Task: estimate the hybrid DFT (HSE06) result for rhombohedral Zn2AgB (R3m, #160) (remark: doubtful: it includes the strain energy of another functional's geometry).
Answer: formation enthalpy 0.56 eV/atom

Q: What does AM05 give for K5H4F (R-3m) (+1.2% shear strain between [0001] and [11-20])?
A: The strain energy Es is 0.122 meV per atom and the τ is 0.149 GPa.